{"compound": "Al2 As3 In1", "space_group": "Cc, monoclinic", "method": "HSE06 hybrid DFT", "calculated least direct gap [eV]": 2.04, "calculated band gap with spin-orbit coupling [eV]": 1.94}
{"compound": "AlB2-type ZrB2", "space_group": "P6/mmm", "system": "interstitial H", "method": "r2SCAN meta-GGA", "change of the cell's net moment with one H atom added [μB]": 0.00}